Computed values

r2SCAN run on amorphous In-Zn oxide (In:Zn = 1:1), Zn atom (bonded to 4 O; 3.96 Å from the defect) at interstitial H (charge +1; as a hydroxyl; nearest metals Zn at 2.5 Å, Zn at 2.5 Å, In at 2.6 Å, Zn at 2.9 Å and Zn at 2.9 Å) (remark: not checked against measurements; a learned potential made the glass; without the cell's charged background, about 0.2 eV higher per unit of positive charge; with the core hole its sign may differ) finished: initial-state Zn 1s binding-energy shift (relative to its element's mean in the defect-free film) = 0.07 eV, initial-state Zn 1s binding-energy shift (relative to the same atom without the defect) = -0.05 eV
BEEF-vdW on rev-vdW-DF2 geometries run on bare monoclinic ZrO2(001), ordered monolayer of the alcohol C8H18O (R-OH → RO* + H*, R = octyl, H* on a surface anion) (remark: not checked against measurements; the surface may rebuild to a lower form; a small difference, which magnifies errors) finished: reaction energy per added molecule (on going from 2.48 to 3.73 per nm², negative if favourable) = -1.6 eV